Computed values

compound & symmetry & functional & remark & result \\
\hline
Ti$_{3}$RuRh$_{2}$ & P4/mmm & r²SCAN+rVV10 & - & average DOS within approximately ±0.4 eV of the Fermi level 1.022 states/eV per atom \\
HfGeSe$_{4}$ & I4$_{1}$/a & optB86b-vdW & - & average DOS within approximately ±0.4 eV of the Fermi level 0.287 states/eV per atom \\
Nb$_{3}$VNi$_{4}$ & I4mm & DFT-PBEsol & - & average DOS within approximately ±0.4 eV of the Fermi level 0.804 states/eV per atom; Voigt–Reuss–Hill shear modulus 52.32 GPa; Young's modulus E in the Hill approximation 145.0 GPa; ω$_{max}$(Γ) of the simulation cell 266.8 cm^-1; formation energy referenced to the P4/nmm phases of NbNi and VNi 22.23 meV atom⁻¹; Poisson's ratio ν$_{H}$ in the Hill approximation 0.386 \\
Ag3Au3Zn4 & C2/m & DFT (LDA) & - & average DOS within approximately ±0.4 eV of the Fermi level 0.255 states/eV per atom \\
In$_{4}$Al$_{2}$N$_{5}$Sb & P3m1 & DFT-r2SCAN & doubtful & average DOS within approximately ±0.4 eV of the Fermi level 0.126 states/eV per atom \\
HfZr$_{2}$TiN$_{2}$ & Amm2 & DFT-r2SCAN & - & average DOS within approximately ±0.4 eV of the Fermi level 0.469 states/eV per atom \\
AlGa$_{2}$PSb$_{2}$ & Cm & r²SCAN+SOC & - & average DOS within approximately ±0.4 eV of the Fermi level 0.038 states/eV per atom \\
Nb3Ir & Pm-3n & DFT-PBEsol & - & average DOS within approximately ±0.4 eV of the Fermi level 0.762 states/eV per atom; Voigt–Reuss–Hill shear modulus 109.1 GPa; Young's modulus E in the Hill approximation 284.4 GPa; c$_{11}$ 454.7 GPa; c$_{12}$ 134.7 GPa; c$_{44}$ 84.02 GPa \\
MgHfNi$_{2}$ & Cmmm & DFT-PBEsol & - & average DOS within approximately ±0.4 eV of the Fermi level 0.630 states/eV per atom; ω$_{max}$(Γ) of the simulation cell 282.7 cm^-1 \\
Ta$_{3}$Ga$_{2}$B$_{2}$ & Immm & r²SCAN+SOC & - & average DOS within approximately ±0.4 eV of the Fermi level 0.333 states/eV per atom \\
CGe$_{8}$Si$_{3}$ & P3m1 & DFT (LDA) & - & average DOS within approximately ±0.4 eV of the Fermi level 0.119 states/eV per atom \\
VCuAs & P4/nmm & HSEsol & - & average DOS within approximately ±0.4 eV of the Fermi level 0.363 states/eV per atom \\